{"compound": "Mo", "space_group": "Im-3m", "system": "free-standing 1.95 nm diameter [100] nanowire, 60 atoms per repeat", "method": "DFT (r2SCAN)", "mean relative bond-length change Δd/d_0 on relaxing the ideal bulk-truncated structure [%]": -1.0, "maximum transverse internuclear separation d_max in the wire [Å]": 18.7}